Simulation summary

We ran PBE+U on Ac2NiPdO6 (space group R-3) and found that its ρ_calc is 9.01 g/cc.
We ran DFT-r2SCAN on Sc2(SO4)3 (space group R-3c) and found that its ρ_calc is 2.49 g/cc, its E_hull (compound itself excluded from the hull) is -324 meV atom⁻¹ and its cohesive energy per atom is 5.25 eV per atom. When Sc2(SO4)3 (rhombohedral, R-3) is measured, the density is 2.565 g/cm³ (powder, X-ray).
We ran DFT-r2SCAN on LiVN (space group P4/nmm) and found that its ρ_calc is 4.11 g/cc, its E_hull (compound itself excluded from the hull) is 307 meV atom⁻¹, its cohesive energy per atom is 4.36 eV per atom and its total DOS at the Fermi energy is 0.32 per eV per atom.
We ran DFT-r2SCAN on Ac2AgAl (space group Fm-3m) and found that its ρ_calc is 7.74 g/cc, its E_hull (compound itself excluded from the hull) is 60 meV atom⁻¹, its cohesive energy per atom is 3.64 eV per atom and its total DOS at the Fermi energy is 0.77 per eV per atom.
We ran DFT-r2SCAN on LaCrOS (space group P4/nmm) and found that its ρ_calc is 5.59 g/cc, its E_hull (compound itself excluded from the hull) is 78 meV atom⁻¹ and its cohesive energy per atom is 5.62 eV per atom.
We ran DFT-PBE on Mn7O12 (space group C2/m) and found that its ρ_calc is 4.58 g/cc, its E_hull (compound itself excluded from the hull) is 3 meV atom⁻¹ and its cohesive energy per atom is 5.08 eV per atom.
When PaRu2Si2 (space group I4/mmm) is calculated with DFT-r2SCAN, the ρ_calc is 9.90 g/cc, the E_hull (compound itself excluded from the hull) is -60 meV atom⁻¹, the cohesive energy per atom is 6.55 eV per atom and the total DOS at the Fermi energy is 0.61 per eV per atom.
When TlYZrS6 (space group Imm2) is calculated with r²SCAN+rVV10, the ρ_calc is 4.62 g/cc, the E_hull (compound itself excluded from the hull) is 22 meV atom⁻¹ and the cohesive energy per atom is 4.85 eV per atom.
When CsBa2F5 (space group Imm2) is calculated with DFT-r2SCAN, the ρ_calc is 4.33 g/cc, the E_hull (compound itself excluded from the hull) is 57 meV atom⁻¹ and the cohesive energy per atom is 4.94 eV per atom.
When AgSbS2 (space group Fdd2) is calculated with r²SCAN+rVV10, the ρ_calc is 5.65 g/cc, the E_hull (compound itself excluded from the hull) is 24 meV atom⁻¹ and the cohesive energy per atom is 3.27 eV per atom. In experiments on AgSbS2 (miargyrite, C2/c), the density is 5.25 g/cm³ (specific gravity of mineral).
We ran DFT-r2SCAN on CaPd3Ga2 (space group Imma) (spin-paired calculation) and found that its ρ_calc is 7.81 g/cc, its cohesive energy per atom is 4.16 eV per atom and its total DOS at the Fermi energy is 0.219 per eV per atom.
We ran r²SCAN+rVV10 on RbOsCl6 (space group P4/nmm) and found that its ρ_calc is 3.54 g/cc, its E_hull (compound itself excluded from the hull) is 26 meV atom⁻¹ and its cohesive energy per atom is 3.31 eV per atom.